Calculated properties

## ScCrO4(1 1 0) slab in I4_1/amd, d_slab = 9.5 Å
HSE06 hybrid DFT results
magnetization M: 0.17 μ_B/atom

## U2Cu2As3O in P4/nmm
SOGGA results
density of states within about 0.4 eV of the Fermi energy: 1.345 states/eV per atom
spin polarisation near the Fermi level: 80.56 %
highest spin magnetic moment among all atomic sites: 2.115 μB